Calculated properties

r²SCAN gives the (010) facet of Pt12 Th1 (Immm, No. 71) a surface energy γ of 1.6 J m⁻².

r²SCAN gives the (110) facet of Hg1 S4 Zn3 (Pmn2_1, No. 31) a surface energy γ of 0.4 J m⁻².

r²SCAN gives the (10-10) facet of O1 Ti2 Zn1 (P6_3/mmc, No. 194) a surface energy γ of 1.4 J m⁻².

r²SCAN predicts that the (01-12) facet of Ru7 Ta1 Ti6 (R-3, No. 148) has a surface energy γ of 3.0 J m⁻².

r²SCAN predicts that the (100) facet of Hf1 Rh2 Ti1 (I4/mmm, No. 139) has a surface energy γ of 1.8 J m⁻².

r²SCAN gives the (101) surface of LiSb3O8 (P21/c) a surface energy γ of 1.5 J m⁻².

r²SCAN predicts that the (131) facet of C6 Hf5 Ta1 (C2/m, No. 12) has a surface energy γ of 1.8 J m⁻².

r²SCAN+rVV10 predicts that the (10-10) surface of Al7P5Se3 (P3m1) has a surface energy γ of 0.9 J m⁻².

r²SCAN predicts that the (113) surface of Co3NiPt4 (P4mm) has a surface energy γ of 2.1 J m⁻².

r²SCAN+rVV10 gives the (100) surface of Sr4GeTe2 (Pbam) a surface energy γ of 0.6 J m⁻².

r²SCAN gives the (210) facet of G-phase Zr6Pd16Si7 a surface energy γ of 1.8 J m⁻².

r²SCAN gives the (100) facet of N2 Si2 Zn1 (Cmc2_1, No. 36) a surface energy γ of 1.0 J m⁻².

r²SCAN+rVV10 predicts that the (31-40) facet of K1 Mo3 Se3 (P6_3/m, No. 176) has a surface energy γ of 0.4 J m⁻².

r²SCAN gives the (21-31) facet of Hf5 Mg3 O13 (R-3, No. 148) a surface energy γ of 1.2 J m⁻².

r²SCAN gives the (0001) facet of Ni26 Pt50 Ru1 Zn1 (P3, No. 143) a surface energy γ of 1.1 J m⁻².

r²SCAN predicts that the (101) facet of Ge1 Mg23 N16 (P1, No. 1) has a surface energy γ of 1.3 J m⁻².